First-principles data

We ran r2SCAN on Nb3V3Pt2 [R32] and found that its N(EF) is 0.89 per eV per atom.